Within PBEsol, randomly located boron interstitial defects (B_i) in scandium trialuminide (#221) (N_defects/N_sites = 5.8/100) is found to have a typical nearest-neighbour B–B separation of 3.72 Å, a typical interatomic distance from boron to the closest scandium atom of 2.22 Å, a typical interatomic distance from boron to the closest aluminum atom of 2.08 Å, a typical nearest-neighbour Sc–Sc separation of 3.98 Å, a typical interatomic distance from scandium to the closest aluminum atom of 2.85 Å and a typical nearest-neighbour Al–Al separation of 2.86 Å.